DFT results

When a neutral arsenic vacancy defect (next to 1 Al and 3 Ga) in CuPt-ordered AlAs2Ga (No. 160) (64-atom cell) is calculated with HSE06@PBE (remark: doubtful: the moment doesn't fit the electron count, so bands are partly filled on this k-mesh), the net spin moment of the cell is 0.864 μB and the largest spin moment on one atom is 0.056 μB.
We ran WC on a neutral S vacancy (3-fold site) in a sheet of Sc4S3Se3 (20-atom cell) (remark: doubtful) and found that its net spin moment of the cell is 0.225 μB and its largest spin moment on one atom is 0.106 μB.
When a neutral indium vacancy defect in cubic double perovskite AgBr6Cs2In (40-atom cell) is calculated with r2SCAN meta-GGA (remark: doubtful: the moment doesn't fit the electron count, so bands are partly filled on this k-mesh), the net spin moment of the cell is 1.75 μB and the largest spin moment on one atom is 0.168 μB.
When a chlorine atom occupying a sulfur lattice site (site 2 of 3) in Ga8S3Se5 (No. 1) (1 in 6) is calculated with DFT-LDA (remark: doubtful), the net spin moment of the cell is 0.486 μB and the largest spin moment on one atom is 0.038 μB.
We ran PBEsol+D3 on an indium atom occupying a germanium lattice site in GeMg2O6Sn (No. 146) (1 in 4) and found that its net spin moment of the cell is 1 μB and its largest spin moment on one atom is 0.099 μB.
When a hafnium atom occupying a calcium lattice site in B6Ca (No. 221) (1 in 8) is calculated with DFT (PBE) (remark: doubtful), the net spin moment of the cell is 0.292 μB and the largest spin moment on one atom is 0.077 μB.
When a neutral native silicon interstitial in GeSi15 (No. 156) (48-atom cell) is calculated with r2SCAN meta-GGA (remark: doubtful), the net spin moment of the cell is 0.153 μB and the largest spin moment on one atom is 0.018 μB.
We ran DFT (PBEsol) on Cl substituting for O (site 2 of 2) in LiO (P-62m) (1 in 18) and found that its net spin moment of the cell is 1 μB and its largest spin moment on one atom is 0.078 μB.
We ran r2SCAN meta-GGA on a neutral indium vacancy defect in AlInN2 (No. 122) (32-atom cell) and found that its net spin moment of the cell is 1 μB and its largest spin moment on one atom is 0.182 μB.
When the neutral fluorine interstitial in AlLaO3 (No. 140) (40-atom cell) is calculated with WC, the net spin moment of the cell is 1 μB and the largest spin moment on one atom is 0.443 μB.
When a neutral Al vacancy in AlB3N4 (Pm) (32-atom cell) is calculated with DFT-LDA (remark: doubtful: the moment doesn't fit the electron count, so bands are partly filled on this k-mesh), the net spin moment of the cell is 0.693 μB and the largest spin moment on one atom is 0.111 μB.
We ran DFT (PBE) on a neutral gallium vacancy defect in corundum-type Ga2O3 (40-atom cell) and found that its net spin moment of the cell is 2.999 μB and its largest spin moment on one atom is 0.405 μB.
When a neutral cesium vacancy defect (site 2 of 2) in Br3Cs2I3Zr (No. 160) (36-atom cell) is calculated with PBE0 (remark: doubtful), the net spin moment of the cell is 1 μB.
When an arsenic atom occupying a selenium lattice site in hexagonal SeZn (5.56% As) is calculated with DFT (PBEsol) (remark: doubtful), the net spin moment of the cell is 0.209 μB and the largest spin moment on one atom is 0.029 μB.
We ran DFT-LDA on a neutral arsenic vacancy defect (site 2 of 7) in Al2As7Ga5 (No. 8) (42-atom cell) (remark: doubtful) and found that its net spin moment of the cell is 0.294 μB and its largest spin moment on one atom is 0.064 μB.
We ran r2SCAN meta-GGA on a neutral tellurium vacancy defect (site 1 of 4) in Mo3Te8W (No. 187) (36-atom cell) and found that its net spin moment of the cell is 2 μB and its largest spin moment on one atom is 0.621 μB.
We ran r2SCAN meta-GGA on a neutral nitrogen vacancy defect (site 2 of 3) in Al2GaN3 (No. 36) (48-atom cell) and found that its net spin moment of the cell is 1 μB and its largest spin moment on one atom is 0.069 μB.
We ran DFT (PBEsol) on a barium atom occupying an yttrium lattice site in AgCl6Cs2Y (No. 225) (1 in 4) and found that its net spin moment of the cell is 0.994 μB and its largest spin moment on one atom is 0.150 μB.
We ran DFT-LDA on a carbon atom occupying a nitrogen lattice site (next to 1 Al and 3 Ga) in AlGaInN3 (No. 156) (16.7% C) (remark: doubtful) and found that its net spin moment of the cell is 0.103 μB and its largest spin moment on one atom is 0.070 μB.
When neutral nitrogen on the bromine site in Br2H8N4Zn (No. 12) (30-atom cell) is calculated with DFT-LDA, the net spin moment of the cell is 2 μB and the largest spin moment on one atom is 1.945 μB.
We ran r2SCAN+D3(BJ)-ATM on neutral indium on the phosphorus site (site 3 of 5) in AlGa3InP5 (No. 160) (40-atom cell) (remark: doubtful) and found that its net spin moment of the cell is 0.222 μB and its largest spin moment on one atom is 0.018 μB.
When a carbon atom occupying a nitrogen lattice site (next to 1 Al, 1 Ga and 2 In) in Al3Ga2InN6 (No. 8) (1 in 18) is calculated with DFT-LDA, the net spin moment of the cell is 1 μB and the largest spin moment on one atom is 0.494 μB.
When In substituting for Si in 3C-SiC (F-43m) (1 in 27) is calculated with MS2, the net spin moment of the cell is 0.999 μB and the largest spin moment on one atom is 0.054 μB.
We ran r2SCAN meta-GGA on a neutral native arsenic interstitial in As2GaIn (No. 156) (36-atom cell) (remark: doubtful: the moment doesn't fit the electron count, so bands are partly filled on this k-mesh) and found that its net spin moment of the cell is 0.751 μB and its largest spin moment on one atom is 0.134 μB.
When Li substituting for Mg (site 1 of 2) in MgZn2O3 (P3m1) (1 in 6) is calculated with PBE0 (remark: doubtful), the net spin moment of the cell is 0.114 μB and the largest spin moment on one atom is 0.023 μB.
We ran LAK on V substituting for Hf (site 2 of 2) in Hf3ZrO8 (Amm2) (1 in 6) and found that its net spin moment of the cell is 0.999 μB and its largest spin moment on one atom is 0.986 μB.
When a lead atom occupying an indium lattice site (site 3 of 3) in In3O6Sc (No. 146) (1 in 12) is calculated with r2SCAN meta-GGA, the net spin moment of the cell is 1.001 μB and the largest spin moment on one atom is 0.238 μB.
When a neutral zirconium vacancy defect in cubic perovskite BaO3Zr (40-atom cell) is calculated with DFT (PBE) (remark: doubtful: the moment doesn't fit the electron count, so bands are partly filled on this k-mesh), the net spin moment of the cell is 3.335 μB and the largest spin moment on one atom is 0.389 μB.
We ran DFT (PBE) on a lead atom occupying a lithium lattice site (site 1 of 2) in Ag3Li4NaS4 (No. 215) (12.5% Pb) (remark: doubtful) and found that its net spin moment of the cell is 0.173 μB and its largest spin moment on one atom is 0.013 μB.
When Ga substituting for Mn in MnSe (R-3m) (1 in 14) is calculated with DFT-LDA, the net spin moment of the cell is 4 μB and the largest spin moment on one atom is 4.221 μB.
When an indium atom occupying a chromium lattice site in cubic elpasolite CrF6KRb2 (1 in 4) is calculated with DFT (PBE), the net spin moment of the cell is 9 μB and the largest spin moment on one atom is 2.811 μB.
We ran rev-vdW-DF2 on a nitrogen atom occupying an oxygen lattice site (3-fold site) in HO2Sc (No. 36) (12.5% N) and found that its net spin moment of the cell is 1 μB and its largest spin moment on one atom is 0.537 μB.